SrGdAuTe3 (Cmcm) was studied in r2SCAN+rVV10, where its largest on-site spin moment (sphere-integrated) equals 7.02 μB, its mean spin splitting ⟨ΔEs⟩ of the filled bands (topmost 1 eV) equals 0.012 eV, its average spin splitting in the lowest 1 eV of unoccupied states equals 0.006 eV and its altermagnetic stabilisation energy, min E_other − min EAM equals -0.1 meV per magnetic atom. Within r²SCAN, Hf₅NbFe₄ (P4/mmm) is found to have a normalized volume derivative of the magnetic moment, (V/M)(dM/dV) of 4.09 and a K of 143 GPa. LaMoBO₆ (P2₁/c) was studied in r²SCAN, where its modulus of elasticity in shear equals 37.3 GPa, its E equals 99.8 GPa, its Poisson ratio (ν) equals 0.34, its calculated density equals 4.90 g/cm³, its K equals 102 GPa and its universal elastic anisotropy index equals 0.73. Within r²SCAN, Ti₄Sn₂N (Pbam) is found to have an average Bader charge of Ti of 1.14 e, an average Bader charge of Sn of -1.25 e and an average Bader charge of N of -2.05 e. PtSnSb (P21/c) was studied in r²SCAN, where its interband ε2 averaged over 800–2500 nm equals 14. Cu₂MgO₄ (I4₁/amd) was studied in r²SCAN, where its electric field gradient Vzz at Cu equals -17.4 ×10²¹ V/m², its asymmetry parameter η of the Cu EFG tensor equals 0.14, its abs(CQ) for Cu equals 92.7 MHz, its highest pure quadrupole resonance frequency of copper equals 46.5 MHz, its electric field gradient Vzz at Mg equals -1.16 ×10²¹ V/m² and its asymmetry parameter η of the Mg EFG tensor equals 0.00. Within r²SCAN, Y₂PdZn₃Ga₄ (P4̄m2) is found to have a 4d-projected local density of states at the Fermi level per eV per yttrium atom of 0.72, a 4d-projected local density of states at the Fermi level per eV per palladium atom of 0.26, a 3d-projected local density of states at the Fermi level per eV per zinc atom of 0.016, a 4s-projected local density of states at the Fermi level per eV per gallium atom of 0.045 and a 4p-projected local density of states at the Fermi level per eV per gallium atom of 0.33. Within r²SCAN, Sr₂Cu₄AsP₃ (P4̄m2) is found to have a modulus of elasticity in shear of 44.3 GPa, an E of 114 GPa, a Poisson ratio (ν) of 0.29, a calculated density of 5.76 g/cm³, a K of 91.0 GPa and a universal elastic anisotropy index of 0.45.